MnRh3Ga2 (P-3m1), up-up-down-down antiferromagnetic order by DFT (PBEsol) => largest spin moment on one atom 3.574 μB, density of states within about 0.4 eV of the Fermi level 0.390 states/eV per atom
V2Pt2S6TeSe (P1), antiferromagnetic order between adjacent (001) planes by HSE06+D3(BJ) => largest spin moment on one atom 1.035 μB, energy relative to the ferromagnetic start 42.91 meV per V atom
SmGd2AlN (P4/mmm) by HSE06 hybrid DFT => largest spin moment on one atom 6.980 μB
MnS6F2 (C2/m), ferromagnetic order by DFT-LDA => largest spin moment on one atom 4.010 μB